Computed values

mullite-type Bi₂Al₄O₉ ((001) plane strained biaxially by -0.75%) was studied in PBEsol, where its distance from O to its farthest first-shell neighbor equals 2.168 Å and its strain perpendicular to the (001) plane equals 0.407 %.
Within r2SCAN, Nb₂CN (P4/mmm, no. 123) (uniaxially strained by +4.5% along [100], zero transverse strain) is found to have a mean nearest-neighbour (NN) spacing of 2.224 Å, a min. N–1NN distance of 2.224 Å and a distance from N to its farthest first-shell neighbor of 2.273 Å.
Pb4SSeTe2 (Pm) was studied in rSCAN (remark: doubtful: it includes the strain energy of another functional's geometry), where its enthalpy of formation equals -0.56 eV/atom.
Within rev-vdW-DF2, CrPtTe4 (P2/m) (at 8 GPa) is found to have a mean atomic volume of 22.8 Å^3/atom.
Within PBEsol, IrPtSi₂ (P2₁/m, no. 11) ((010) plane strained biaxially by +0.5%) is found to have a cell length a of 5.448 Å, a unit-cell parameter b of 3.533 Å, a unit cell dimension c of 6.064 Å, a ρ of 12.62 g/cm3, a mean nearest-neighbour (NN) spacing of 2.411 Å and a min. Pt–1NN distance of 2.447 Å.
Au₃Mg (Pm3̄m, no. 221) was studied in PET-OMat-S (machine-learned potential), where its polycrystalline longitudinal sound velocity equals 3.089 km s⁻¹, its polycrystalline transverse sound velocity equals 1.168 km s⁻¹ and its θD from the mean sound velocity equals 151.1 K.
GeCSi₁₀ (Cm, no. 8) (strained +1.12% in shear between [010] and [001]) was studied in GFN1-xTB (tight binding), where its ΔE vs. the undeformed cell equals 0.289 meV atom⁻¹ and its shear stress equals 0.404 GPa.
Within r2SCANh, ordered Ga₀.₅Al₀.₅N (P3m1, no. 156) is found to have a theoretical min. direct gap of 3.813 eV.
Within PBEsol, Chevrel-phase Mo₆PbS₈ ((0001) plane strained biaxially by +1.5%) (remark: doubtful) is found to have an average DOS within approximately ±0.4 eV of the Fermi level of 0.492 states/eV per atom.
Sb₄Ga₂PNAs₄ (C222, no. 21) was studied in LDA, where its theoretical band-gap energy equals 0.00 eV.
Within PBEsol, MgPb₄S₃Se₂ (Cm, no. 8) (strained +3% in shear between [001] and [010]) is found to have a conduction-band effective mass of 0.21 mₑ.
Cs₂NaInF₆ (Fm3̄m, no. 225) was studied in r2SCAN (remark: doubtful), where its direction-averaged hole mass mh (harmonic mean) equals 6.019 mₑ.